Computed values

According to DFT-r2SCAN, LaMgAg2Al2 (P-3m1) has a Fermi-level density of states of 0.57 per eV per atom.